First-principles data

Q: What does PBE give for CsFeO2 in Pnma?
A: The density is 4.84 g/cm³ and the cohesive energy is 4.47 eV/atom.

Task: estimate the r²SCAN result for CeRu2Al2 in P-3m1.
Answer: density 7.34 g/cm³, cohesive energy 5.18 eV/atom and states at Fermi level 0.308 per eV per atom

Q: What does r²SCAN give for ordered CoGa0.5Al0.5 in P4/mmm?
A: The density is 7.75 g/cm³, the energy above competing phases is -1 meV/atom, the cohesive energy is 4.34 eV/atom and the states at Fermi level is 0.29 per eV per atom.

Task: estimate the PBE result for Rb2UO2Cl4 in C2/m.
Answer: density 3.59 g/cm³ and cohesive energy 4.48 eV/atom